First-principles data

M11 run on Ba2HfSTe2Se (Immm), +1.6% biaxial strain in the (010) plane finished: computed min. direct gap = 5.440 eV